First-principles data

Calculations on CsCl-type LaTl (211) (space group Pm-3m, no. 221) with r2SCAN+rVV10 yield a surface energy of 0.97 J/m2.
With r2SCAN meta-GGA, we obtain for BaPbGaTaO6 (space group F-43m) a formation energy of -2.56 eV/atom.
With r2SCAN meta-GGA, we obtain for ZrTi3Si4 (space group Pmmn) a computed band gap of 0.00 eV.
Calculations on Rh2TlAs2 (space group I4/mmm) with r2SCAN meta-GGA yield a formation energy of -0.42 eV/atom.
Calculations on AlSbO4 (space group I41md) with r2SCAN meta-GGA yield a volume of 10.2 Å³/atom.
With r2SCAN meta-GGA, we obtain for H in an interstitial position in Ni11Y3 (space group Fm-3m, no. 225) a binding energy of one added H atom of 1.13 eV, a volume that one added H atom takes up of -2.7 Å³ and a change of the cell's net moment with one H atom added of -0.79 μB.
Calculations on GaPtSi (space group P4/nmm, no. 129) with r2SCAN meta-GGA yield a volume of 16.6 Å³/atom.
With HSE06 hybrid DFT, we obtain for TbLuBr3 (space group C2/m) (remark: 4f levels left out) a computed band gap of 1.25 eV.